First-principles data

When KNa3Al4Ge4O16 (space group P2_1) is calculated with DFT (r2SCAN), the principal EFG component Vzz at the K site is -2.52 ×10²¹ V/m², the ηQ(K) is 0.45, the magnitude of CQ(K) is 3.68 MHz and the K NQR frequency ν_NQR (highest line) is 1.90 MHz.

When intermetallic ScMnAl5 (space group P4/mmm) is calculated with DFT (r2SCAN), the principal EFG component Vzz at the Sc site is -1.82 ×10²¹ V/m², the ηQ(Sc) is 0.00, the magnitude of CQ(Sc) is 9.66 MHz, the Sc NQR frequency ν_NQR (highest line) is 2.07 MHz, the principal EFG component Vzz at the Mn site is 1.05 ×10²¹ V/m² and the ηQ(Mn) is 0.00.

We ran r2SCAN+U on CaMnRuO6 (space group P312) and found that its principal EFG component Vzz at the O site is -3.38 ×10²¹ V/m², its ηQ(O) is 0.95, its magnitude of CQ(O) is 2.09 MHz and its O NQR frequency ν_NQR (highest line) is 0.558 MHz.

We ran r2SCAN+rVV10 on K3LiU2Te6 (space group C2/m) and found that its principal EFG component Vzz at the Li site is 0.01 ×10²¹ V/m².

We ran r2SCAN+rVV10 on the lanthanum aluminum telluride La3AlTe6 (space group Cmc2_1) and found that its principal EFG component Vzz at the Al site is 0.86 ×10²¹ V/m², its ηQ(Al) is 0.21, its magnitude of CQ(Al) is 3.04 MHz and its Al NQR frequency ν_NQR (highest line) is 0.904 MHz.

When C13H14AgBF4N2S2 (space group P-1) is calculated with r2SCAN+rVV10, the principal EFG component Vzz at the Ag site is -21.6 ×10²¹ V/m², the ηQ(Ag) is 0.15, the principal EFG component Vzz at the B site is -0.108 ×10²¹ V/m², the ηQ(B) is 0.56, the magnitude of CQ(B) is 0.106 MHz and the B NQR frequency ν_NQR (highest line) is 0.056 MHz.

We ran r2SCAN+rVV10 on C8H18N2O9 (space group P2/c) and found that its principal EFG component Vzz at the N site is 2.62 ×10²¹ V/m², its ηQ(N) is 0.27, its magnitude of CQ(N) is 1.29 MHz and its N NQR frequency ν_NQR (highest line) is 1.06 MHz.

We ran DFT (r2SCAN) on the lanthanum nickel telluride La12Ni6Te (space group Im-3) and found that its principal EFG component Vzz at the La site is -7.23 ×10²¹ V/m², its ηQ(La) is 0.36, its magnitude of CQ(La) is 36.0 MHz, its La NQR frequency ν_NQR (highest line) is 7.61 MHz, its principal EFG component Vzz at the Ni site is 7.31 ×10²¹ V/m² and its ηQ(Ni) is 0.46.